DFT results

Ir2O3 (space group P21/c) / r²SCAN / ΔH_f: -0.8 eV atom⁻¹
Ag4(S2O7)(SO4) (space group P1) / r²SCAN+rVV10 / calculated bandgap energy: 2.1 eV
LaCu2Au4 (space group P63/mcm) / r²SCAN / net magnetization: 0.0 μB/atom
Li2GeS3 (space group Cmc21) / r²SCAN / modulus of rigidity: 18 GPa / elastic modulus (E): 46 GPa
Fe7AlN2 (space group Fm-3m) / r²SCAN / maximum local magnetic moment: 3.19 μB / magnetisation μ_0M: 1.85 T / unsigned degree of spin polarisation at E_F: 69 % / E(lowest non-FM order) − E(FM): 35 meV per magnetic atom
Sr5O3 (space group Pmmn) / r²SCAN / ΔH_f: -2.2 eV atom⁻¹
AlPO4 (space group P21) / r²SCAN / calculated bandgap energy: 6.3 eV; vs measured: AlPO4 (phase not stated): optical gap 8.1 eV
V2Mo3N6 (space group P63/mcm) / r²SCAN / volume: 10 Å^3/atom